crystal & symmetry & method & result \\
\hline
La$_{2}$Ni$_{3}$PtP$_{4}$ & P$\bar{4}$m2 & r2SCAN & mean Bader basin volume (La) 19.2 Å³; mean Bader basin volume (Ni) 12.1 Å³; mean Bader basin volume (Pt) 19.0 Å³; mean Bader basin volume (P) 16.8 Å³ \\
Ca2Co17 & R-3m & r2SCAN & mean Bader basin volume (Ca) 12.1 Å³; mean Bader basin volume (Co) 12.8 Å³ \\
PbCl$_{3}$F$_{4}$ & P$\bar{1}$ & r2SCAN+rVV10 & mean Bader basin volume (Pb) 13.1 Å³; mean Bader basin volume (Cl) 28.1 Å³; mean Bader basin volume (F) 15.1 Å³ \\
Sr$_{2}$Rh$_{3}$Sn$_{4}$ & Fmmm & r2SCAN & mean Bader basin volume (Sr) 19.0 Å³; mean Bader basin volume (Rh) 21.4 Å³; mean Bader basin volume (Sn) 26.8 Å³ \\
copper(II) pyrovanadate & C2/m & r2SCAN+U & mean Bader basin volume (Cu) 11.0 Å³; mean Bader basin volume (V) 7.4 Å³; mean Bader basin volume (O) 15.3 Å³ \\
RhIrZn$_{4}$Ge$_{2}$ & P$\bar{6}$m2 & r2SCAN & mean Bader basin volume (Rh) 18.1 Å³; mean Bader basin volume (Ir) 20.8 Å³; mean Bader basin volume (Zn) 13.0 Å³; mean Bader basin volume (Ge) 15.7 Å³ \\
YCuTe$_{2}$ & P$\bar{4}$2$_{1}$m & r2SCAN+rVV10 & mean Bader basin volume (Y) 15.8 Å³; mean Bader basin volume (Cu) 18.1 Å³; mean Bader basin volume (Te) 39.2 Å³ \\
NaCo2InF8 & Cmmm & r2SCAN+U & mean Bader basin volume (Na) 7.5 Å³; mean Bader basin volume (Co) 9.6 Å³; mean Bader basin volume (In) 11.2 Å³; mean Bader basin volume (F) 14.5 Å³ \\